Computed values

Compound	Space group	Functional	Result
Sr$_{2}$Si$_{3}$O$_{8}$	#12	DFT-PBEsol	volume 11.3 Å³/atom
Cu2ZrO3	P21/m	DD-RSH-CAM	calculated band gap 3.52 eV